At the DFT (PBE) level, PZT 50/50 (Pb$_{2}$ZrTiO$_{6}$) in Pmm2, no. 25 (Pm starting geometry) (remark: doubtful: it includes the strain energy of another functional's geometry) shows an energy difference ΔE with respect to the Pmm2 phase of -0.20 meV per atom.